Crystal & Method & Remark & Result \\
\hline
the gas-phase reaction [MgMe2]2 → 2 MgMe2 & CCSD(T)//PBE0-D3(BJ) & not checked against measurements & heat of dissociation at 298 K 106.6 kJ/mol \\
gas-phase reaction [GaMe2F]2 → 2 GaMe2F & ωB97M-V//PBE0-D3(BJ) & - & heat of dissociation at 298 K 161.0 kJ/mol; Δ$_{r}$G (298 K, 1 bar) 103 kJ/mol; Δ$_{r}$G (500 K, 1 bar) 63 kJ/mol; Δ$_{r}$G (700 K, 1 bar) 24 kJ/mol \\
gas-phase reaction [La(SMe)3]2 → 2 La(SMe)3 & PBE0-D3(BJ) & not checked against measurements & heat of dissociation at 298 K 276.4 kJ/mol; entropy change of the reaction at 298 K and 1 bar 192 J/(mol K) \\
gas-phase reaction [B(SiH3)3]2 → 2 B(SiH3)3 & PBE0-D3(BJ) & not checked against measurements & heat of dissociation at 298 K 255.4 kJ/mol; entropy change of the reaction at 298 K and 1 bar 240 J/(mol K) \\